First-principles data

rhombohedral Rb₂KCu₃AsP (space group #160) by r2SCAN+D3(BJ) (remark: doubtful: it includes the strain energy of another functional's geometry) -> energy of mixing from Rb2KCu3As2 and Rb2KCu3P2 in the R-3m structure 0.294 meV/atom